Calculations on the (11$\bar{2}$0) tantalum nitride surface in P$\bar{6}$2m, #189 (ε-phase structure, 15.6 Å slab, relaxed in the 1×1 cell, cut between atomic planes 1.58 Å apart, with N outermost on one side and Ta on the other, on the side cut with N outermost, for the N atom 0.11 Å below the outermost atom) with DFT (r2SCAN) (remark: may depend on the slab's thickness; r2SCAN probably overstates the clean faces' magnetism; the clean faces are a reconstruction, which may need heat to form) yield an atomic displacement along the outward surface normal from the bulk-truncated position of -0.04 Å, an in-plane displacement from the bulk position of 0.00 Å, a q$_{Bader}$ of -1.64 e and a minimum N-Ta distance of 2.184 Å. With DFT-PBEsol, we obtain for the step along [0001] on the (10-10) surface of Co in P63/mmc (unreconstructed, terrace ending in a close pair of planes, one layer high, from the vicinal (6-1-50) surface with terraces 13.5 Å wide, second lowest-energy edge termination in PBEsol, whose least coordinated atom is Co with 5 neighbours, for the Co atom with 11 neighbours within 2.92 Å) an outward relaxation perpendicular to the vicinal surface relative to the bulk-terminated position of 0.06 Å, an average change from bulk in the lengths of bonds to neighboring atoms of 0.1 %, a centroid of the occupied d-projected DOS with respect to E$_{F}$ of -2.19 eV and an on-site magnetic moment m of 1.65 Bohr magnetons. Calculations on the open step (edge ∥ [11$\bar{2}$]) on the (111) surface (N termination) of titanium nitride in Fm$\bar{3}$m, #225 (single-layer step from (243) vicinal with 8.9 Å wide terraces, unreconstructed, termination with the second-lowest edge energy (PBEsol, μ at midpoint of elemental limits), least-coordinated atom N, CN 2, stoichiometric, Ti with CN = 5 (r ≤ 2.53 Å)) with DFT-PBEsol yield an outward relaxation perpendicular to the vicinal surface relative to the bulk-terminated position of 0.12 Å, an average change from bulk in the lengths of bonds to neighboring atoms of -1.9 % and a centroid of the occupied d-projected DOS with respect to E$_{F}$ of -3.16 eV. Calculations on the (111) iron monoaluminide surface in Pm$\bar{3}$m, #221 (slab thickness 16.4 Å, surface cell 1×1, ions relaxed, plane spacing d = 0.82 Å at the cut, as-cut terminations Fe and Al, Fe side, Al atom at depth 2.29 Å (outermost atom at 0)) with DFT (r2SCAN) (remark: a lower, probably false magnetic state was set aside) yield an atomic displacement along the outward surface normal from the bulk-truncated position of -0.09 Å, an in-plane displacement from the bulk position of 0.00 Å, a q$_{Bader}$ of 1.96 e and a minimum Al-Fe distance of 2.292 Å.